Within ωB97M-V/SMD//B3LYP-D4, the MoO2(OH)-OMoO2OH cluster model of MoO3 at the second transition state of Mo–O cleavage by F⁻(aq) (3 further explicit waters, etchant at 1 mol/L, a path on which the metal first binds the new group; at this point: Mo-O breaks and H transfer) is found to have a Mo-O WBO (bond to leaving group) of 0.06, an IAO charge on the central Mo atom of 1.92 e and an IAO charge on the leaving O of -0.71 e.